1. freestanding corundum-type Ga₂O₃ (α phase, R3̄c) nanosheet with (112̄0) faces and a thickness of 10 cation layers, indexed on a 5.0 × 5.0 × 13.4 Å cell, bare: r2SCAN+rVV10 (remark: not checked against measurements) surface stress along the cell's 5.33 Å edge (positive if tensile) 1.37 N/m, surface stress perpendicular to the cell's 5.33 Å edge (positive if tensile) 3.76 N/m, magnitude of the shear surface stress along the cell's 5.33 Å edge 1.11 N/m